{"compound": "W2SnS4Se2", "system": "neutral Sn-on-Se antisite (8-fold site) in a sheet, 27-atom cell", "method": "LAK", "remark": "doubtful", "ionization energy [eV]": 5.32}
{"compound": "trigonal Ba2NiF6 (10-10)", "space_group": "P-3m1", "system": "9.9 Å thin film", "method": "SOGGA", "ionization energy [eV]": 3.57}
{"compound": "LaOH", "space_group": "R-3m", "system": "(11-20) surface, 10.0 Å film", "method": "TASK", "ionization energy [eV]": 3.97}
{"compound": "TlSe-type KInS2", "space_group": "I4/mcm", "system": "(100) surface, 15.4 Å film", "method": "MGGAC", "ionization energy [eV]": 6.65}
{"compound": "monoclinic Cs2NaVO4 (010)", "space_group": "P2_1/m", "system": "12.3 Å thin film", "method": "PBEsol", "ionization energy [eV]": 5.18}
{"compound": "hexagonal BaCuBi (11-20)", "space_group": "P-6m2", "system": "9.3 Å thin film", "method": "PBEsol", "ionization energy [eV]": 3.21}
{"compound": "In2Al3PAs4", "space_group": "Cm", "system": "(010) surface, 4.1 Å film", "method": "PBEsol", "ionization energy [eV]": 5.52}
{"compound": "monoclinic ordered In0.25Al0.75Sb (010)", "space_group": "Cm", "system": "6.6 Å thin film", "method": "LDA", "ionization energy [eV]": 4.95}